Computed values

We ran PBEsol on In2GaAl2P5 (indium gallium aluminum phosphide) [Imm2, No. 44] and found that its density is 3.802 g/cm³, its mean distance to the nearest neighbour is 2.396 Å, its lattice constant a is 3.971 Å, its lattice constant b is 19.84 Å, its lattice constant c is 5.634 Å and its mean distance from the P site to its 4 nearest neighbours is 2.436 Å.
When In3GaN4 (indium gallium nitride) [P-43m, No. 215] (biaxial ε∥ = -0.75%, (001) plane) is calculated with PBEsol, the density is 6.823 g/cm³, the mean distance to the nearest neighbour is 2.038 Å, the shortest distance from N to its first shell of neighbours is 1.971 Å, the longest distance from N to its first shell of neighbours is 2.150 Å and the strain normal to the (001) plane is 0.959 %.